SbSe$_{3}$ [P4/mmm], +3.6% shear strain between [001] and [100] / GGA-PBEsol (remark: without LO-TO splitting) / ω$_{max}$(Γ): 119 1/cm
Ag$_{7}$CuNi$_{4}$Sn$_{4}$ [Pm], +2% biaxial strain in the (010) plane, other dimensions held / GGA-PBE / average nearest-neighbour interatomic distance: 2.710 Å / minimum distance from Ag to its nearest neighbors: 2.717 Å / longest Ag bond length in the first coordination shell: 3.276 Å
LiMgGa$_{2}$ [P2/m] / MACE-MPA-0 (machine-learned potential) / volume per atom: 17.5 Å³/atom
Pb$_{2}$HfTiO$_{6}$ [I4/m], -0.8% biaxial strain in the (001) plane / PET-MAD-S 1.6+D3(BJ) (machine-learned potential) / E$_{strain}$: 1.526 meV atom⁻¹ / average in-plane stress (tensile positive): -2.395 GPa